With GGA-PBEsol, we obtain for MgScGaC<sub>2</sub> [P-4m2] a computed band gap of 0.1 eV.

With LDA, we obtain for Al2PAs [P-4m2] (+1.2% biaxial strain in the (001) plane) a computed band gap of 1.2 eV.